Calculated properties

## tetragonal CdPb₄Se₅ (I4/mmm, #139), in the CdSn₄Se₅ lattice
hybrid DFT (HSE06) results
theoretical lowest direct band-gap energy E_dir: 0.863 eV

## orthorhombic AgGaSnSe₄ (Imma, #74)
MVS results
theoretical band gap: 0.9 eV
lab value: AgGaSnSe4 (tetragonal): band gap 1.7 eV